Na₂LiPdF₆ (space group P2₁/c, No. 14); r2SCAN; field gradient Vzz (Na): -0.68 ×10²¹ V/m²; field gradient's asymmetry (Na): 0.10; quadrupole coupling size (Na): 1.71 MHz; highest NQR line (Na): 0.854 MHz; field gradient Vzz (Li): -0.178 ×10²¹ V/m²; field gradient's asymmetry (Li): 0.37
NaV(NH₃)O₃ (space group P6₃, No. 173); r2SCAN; field gradient Vzz (Na): -0.27 ×10²¹ V/m²; field gradient's asymmetry (Na): 0.00; quadrupole coupling size (Na): 0.674 MHz; highest NQR line (Na): 0.337 MHz; field gradient Vzz (V): 7.73 ×10²¹ V/m²; field gradient's asymmetry (V): 0.00
ScPd5Ag2 (space group I4/mmm); r2SCAN; field gradient Vzz (Sc): -0.03 ×10²¹ V/m²; field gradient Vzz (Ag): -1.35 ×10²¹ V/m²; field gradient's asymmetry (Ag): 0.00
Fe₅Ir₆Ga (space group Cmmm, No. 65); r2SCAN; field gradient Vzz (Ga): -0.10 ×10²¹ V/m²; field gradient's asymmetry (Ga): 0.94; quadrupole coupling size (Ga): 0.399 MHz; highest NQR line (Ga): 0.227 MHz
NaRuF₆ (space group R3̄, No. 148); r2SCAN; field gradient Vzz (Na): -0.24 ×10²¹ V/m²; field gradient's asymmetry (Na): 0.00; quadrupole coupling size (Na): 0.606 MHz; highest NQR line (Na): 0.303 MHz; field gradient Vzz (Ru): -0.45 ×10²¹ V/m²; field gradient's asymmetry (Ru): 0.03
Pd₅GeP (space group P4/mmm, No. 123); r2SCAN; field gradient Vzz (Ge): 1.61 ×10²¹ V/m²; field gradient's asymmetry (Ge): 0.00; quadrupole coupling size (Ge): 7.65 MHz; highest NQR line (Ge): 1.27 MHz; field gradient Vzz (P): 0.39 ×10²¹ V/m²; field gradient's asymmetry (P): 0.00
LiCmP₄O₁₂ (space group C2/c, No. 15); r2SCAN; field gradient Vzz (Li): -0.134 ×10²¹ V/m²; field gradient's asymmetry (Li): 0.32; quadrupole coupling size (Li): 0.130 MHz; highest NQR line (Li): 0.066 MHz
Zr3CBi (space group Cmmm); r2SCAN; field gradient Vzz (C): 0.23 ×10²¹ V/m²; field gradient's asymmetry (C): 0.08
Ca₂Rh₅ZnSi₂ (space group P4/mbm, No. 127); r2SCAN; field gradient Vzz (Ca): 3.56 ×10²¹ V/m²; field gradient's asymmetry (Ca): 0.74; quadrupole coupling size (Ca): 3.51 MHz; highest NQR line (Ca): 0.708 MHz; field gradient Vzz (Zn): 1.68 ×10²¹ V/m²; field gradient's asymmetry (Zn): 0.00
CoPtTaO₆ (space group P4₂nm, No. 102); r2SCAN+U; field gradient Vzz (Co): -1.95 ×10²¹ V/m²; field gradient's asymmetry (Co): 0.97; quadrupole coupling size (Co): 19.8 MHz; highest NQR line (Co): 3.82 MHz; field gradient Vzz (Ta): -10.6 ×10²¹ V/m²; field gradient's asymmetry (Ta): 0.37
Ba₂CuZnFe₂F₁₄ (space group C2/c, No. 15); r2SCAN+U; field gradient Vzz (Fe): -2.48 ×10²¹ V/m²; field gradient's asymmetry (Fe): 0.42
Ba₂B₅O₉(OH) (space group P2₁/c, No. 14); r2SCAN; field gradient Vzz (H): 4.47 ×10²¹ V/m²; field gradient's asymmetry (H): 0.04; quadrupole coupling size (H): 0.309 MHz; highest NQR line (H): 0.235 MHz
La₂Rh₄ZnSb₃ (space group P4̄m2, No. 115); r2SCAN; field gradient Vzz (La): -1.84 ×10²¹ V/m²; field gradient's asymmetry (La): 0.10; quadrupole coupling size (La): 9.18 MHz; highest NQR line (La): 1.97 MHz; field gradient Vzz (Zn): 2.54 ×10²¹ V/m²; field gradient's asymmetry (Zn): 0.00
CaLa₂Zn₉ (space group R3̄m, No. 166); r2SCAN; field gradient Vzz (Ca): 1.20 ×10²¹ V/m²; field gradient's asymmetry (Ca): 0.00; quadrupole coupling size (Ca): 1.18 MHz; highest NQR line (Ca): 0.253 MHz; field gradient Vzz (La): -7.28 ×10²¹ V/m²; field gradient's asymmetry (La): 0.00
Ac₂SeSF₂ (space group P3̄m1, No. 164); r2SCAN; field gradient Vzz (Ac): 32.4 ×10²¹ V/m²; field gradient's asymmetry (Ac): 0.00; field gradient Vzz (Se): 2.17 ×10²¹ V/m²; field gradient's asymmetry (Se): 0.00; field gradient Vzz (S): 0.57 ×10²¹ V/m²; field gradient's asymmetry (S): 0.00
MgCdSeS (space group P3m1); r2SCAN+rVV10; field gradient Vzz (Se): 8.12 ×10²¹ V/m²; field gradient's asymmetry (Se): 0.00; field gradient Vzz (S): -3.71 ×10²¹ V/m²; field gradient's asymmetry (S): 0.00; quadrupole coupling size (S): 6.23 MHz; highest NQR line (S): 3.12 MHz